trigonal AgCu3Ta2 (P3m1), neutral Ta_{Ag} defect, relative to the pure elements, supercell of 24 atoms; GGA-PBEsol; ΔE_f 1.2 eV
CsCl-type AlIr, neutral v_{Al} defect, iridium-rich, 32 atoms/cell; GGA-PBEsol; ΔE_f 0.2 eV
L12 Ir3Ta, neutral C_{i} defect, iridium-rich, 32 atoms/cell; r²SCAN (remark: doubtful); ΔE_f 2.5 eV
monoclinic BiSb3Se3Te3 (Cm), neutral Se_{i} defect, relative to the pure elements, supercell of 30 atoms; PBEsol+D3(BJ) (remark: doubtful: it includes the strain energy of another functional's geometry); ΔE_f 1.4 eV
NbW2Mo2 (I4mm), neutral W vacancy (14-fold site), 25-atom cell, from the pure elements; r²SCAN (remark: doubtful: it includes the strain energy of another functional's geometry); ΔE_f 3.6 eV
hexagonal diamond Si (P63/mmc), neutral Li interstitial, 48-atom cell, from the pure elements; WC (remark: doubtful: it includes the strain energy of another functional's geometry); ΔE_f 0.2 eV
hexagonal ordered W0.5Mo0.5Se2 (P-6m2), neutral v_{Se} defect (next to 3 W), +0.75% biaxial (0001) strain, 24-atom supercell, elemental reference states; PBE+D3(BJ); ΔE_f 3.3 eV
trigonal MoSe2Te2W (P3m1), neutral Mo_{i} defect, relative to the pure elements, supercell of 24 atoms; LDA (remark: doubtful: it includes the strain energy of another functional's geometry); ΔE_f 4.3 eV
molybdenite (moly disulfide) (P63/mmc), neutral H_{i} defect, +2.4% biaxial (0001) strain, 24-atom supercell, Mo-rich conditions; PBE+D3(BJ); ΔE_f 1.4 eV
ThSi (P63/mmc), neutral Th vacancy, 32-atom cell, Si-rich; r²SCAN; ΔE_f 5.0 eV
rhombohedral ordered In0.5Al0.5Sb (R3m), neutral v_{Sb} defect (next to 3 Al and 1 In), relative to the pure elements, supercell of 28 atoms; GGA-PBE (remark: doubtful: it includes the strain energy of another functional's geometry); ΔE_f 2.7 eV
tetragonal FeKLaO6Ta (P4mm), neutral v_{O} defect (site 4 of 4), relative to the pure elements, supercell of 30 atoms; AM05 (remark: not the ground state; doubtful: it includes the strain energy of another functional's geometry); ΔE_f 3.6 eV
Ti3Ta3Al2C4 (P3m1), neutral Al vacancy (next to 6 Al and 6 Ti), 48-atom cell, from the pure elements; GGA-PBEsol; ΔE_f 3.2 eV
orthorhombic Ir3O8Rh (Cmmm), neutral v_{Ir} defect (site 2 of 2), relative to the pure elements, supercell of 24 atoms; LDA; ΔE_f 4.2 eV
rhombohedral GeSb2Te4 (GST-124) (R3m), neutral v_{Ge} defect, relative to the pure elements, supercell of 28 atoms; rev-vdW-DF2; ΔE_f 1.0 eV
GeC (R3m), neutral C vacancy (site 5 of 5), 30-atom cell, Ge-rich; GGA-PBEsol; ΔE_f 3.2 eV